Calculated properties

Task: estimate the PET-OMat-S+D3(BJ) (machine-learned potential) result for a neutral Va_Pb center in tetragonal PbF4 [I4/mmm] (25-atom supercell, Pb-rich conditions).
Answer: E_f 11.9 eV

Task: estimate the r²SCAN result for a neutral Va_Te center (site 5 of 6) in monoclinic CdHgTe2 [Cm] (pure-element reservoirs, 36-atom supercell) (remark: doubtful: it includes the strain energy of another functional's geometry).
Answer: E_f 1.6 eV